Task: estimate the PBEsol on HSE06 geometries result for Cl on O's site next to La on Zr's site in monoclinic ZrO2 (space group P21/c) (charge -1, spin 1/2, on the O site with 3 Zr at a mean 2.09 Å, about C1 symmetry, nucleus: Zr with 7 O at 2.06 to 2.30 Å, 3.09 Å from the atom with the most spin) (remark: hardly checked against measurements for such a metal; the orbital term is left out, and may be large; the isotropic part lacks core polarization).
Answer: ⁹¹Zr anisotropic hyperfine coupling constant b (A∥ = a + 2b) -6.99 MHz

Task: estimate the HSE06 result for Sc substituting for Hf paired with F substituting for O (Sc_Hf–F_O) in ZrHfO4 (space group Pc) (polar orthorhombic phase, Hf and Zr in alternate (001) planes, charge +1, spin 1/2, on the O site with 2 Hf and 1 Zr at a mean 2.11 Å, about C1 symmetry, nucleus: Zr with 7 O at 2.09 to 2.24 Å, 2.16 Å from the atom with the most spin) (remark: a lower, rearranged state exists; the isotropic part lacks core polarization).
Answer: ⁹¹Zr anisotropic hyperfine coupling constant b (A∥ = a + 2b) 0.54 MHz